DFT results

## SiGeS2 [C2]
r2SCAN+D3(BJ) results
energy of mixing from SiS and GeS in the Imma structure: 10.80 meV/atom